First-principles data

rev-vdW-DF2 run on GeSe2 (No. 72) finished: binding energy of chains = 130 meV/Å, free chain's energy above the lowest solid = 165.4 meV/Å